compound, symmetry, system, functional, formation energy from the elements [eV/atom], experiment
Pt4Sn5, "P6_3/mmc, hexagonal", -, r2SCAN+rVV10, -0.55, -
titanium digermanide, "P6_222, hexagonal", -, r²SCAN, -0.38, -
lutetium tetraboride, "P4/mbm, tetragonal", NSP calculation, r2SCAN+rVV10, -0.61, -
Ti8BN7, "Fm-3m, cubic", -, r²SCAN, -1.78, -
HfTaCO, "Pnma, orthorhombic", NSP calculation, r²SCAN, -1.53, -
MgCd2SeS2, "Cc, monoclinic", -, r2SCAN+rVV10, -1.04, -
ErMoO4Br, "P-1, triclinic", -, r²SCAN, -2.66, -
Y5Te7, "C2/m, monoclinic", -, r2SCAN+rVV10, -1.65, -
PtTe, "R-3m, rhombohedral", -, r2SCAN+rVV10, -0.37, -
ordered FeGa0.25Al0.75, "P4/mmm, tetragonal", -, r²SCAN, -0.22, -
ordered Bi2Te2.5S0.5, "Cm, monoclinic", -, r2SCAN+rVV10, -0.28, -
Sr4Ga3Ge, "Pmm2, orthorhombic", -, r2SCAN+rVV10, -0.56, -
Sr23Ca8AgO32, "P4/mmm, tetragonal", -, r2SCAN0, -2.88, -
ZrFe2SiC, Cmcm, -, r²SCAN, -0.44, -
TmZnAlGe2, P3m1, -, r²SCAN, -0.50, -
LiZr2N3, Cmcm, -, r²SCAN, -1.60, -
alpha-SnSe, Pnma, -, r2SCAN+rVV10, -0.48, "formation enthalpy = -88.7 kJ/mol, or -0.46 eV/atom (298.15 K)"
In24NbV7O56, Fmm2, -, r²SCAN, -2.03, -
ScTa4C4, "P-3m1, trigonal", -, r²SCAN, -0.79, -
Bi8Ge5SiO24, "I-4, tetragonal", -, r2SCANh, -1.69, -
BiSb2Se4, "Cmcm, orthorhombic", -, r2SCAN+rVV10, -0.22, -
YGaTe3, "Cmc2_1, orthorhombic", -, rev-vdW-DF2, -0.83, -
Co3GaC, Pm-3m, -, r²SCAN, 0.03, -
LaMnSi, P4/nmm, -, r²SCAN, -0.61, -
Ru4Ir5, "I4/mmm, tetragonal", -, r²SCAN, -0.03, -
NbCoRu, Ama2, no spin, r²SCAN, 0.07, -
tetragonal BIT, -, -, r2SCAN+rVV10, -2.31, -
Ta4ZnB, "P4/mcc, tetragonal", -, r²SCAN, -0.35, -
MnPtZn2, "Fm-3m, cubic", -, r²SCAN, -0.46, -
NiPd15B8, "Cm, monoclinic", -, r²SCAN, -0.26, -
LiMgAlF6, "P321, trigonal", -, r²SCAN, -3.73, -
K2AgAs, "Cmcm, orthorhombic", -, r2SCANh, -0.51, -